Simulation summary

2×1 reconstructed Si$_{0.5}$Ge$_{0.5}$(100) surface, each dimer atom bearing one H, with F substituted for H at a density of 4.9 per square nanometre, recoil ejection of Ge from the surface, kick along the outward normal to the Ge atom, which has 2 Ge-Si and 1 Ge-Ge bonds to the surface and lies 2.62 Å below the highest atom, 1.22 nm² cell at 0 K, one trajectory after a recoil of 7.486 eV by r²SCAN molecular dynamics -> m(Ge) within the atomic spheres at t = 136.3 fs 0.69 μ_B, m(Ge) within the atomic spheres at t = 173.8 fs 0.71 μ_B, m(Ge) within the atomic spheres at t = 217.3 fs 0.74 μ_B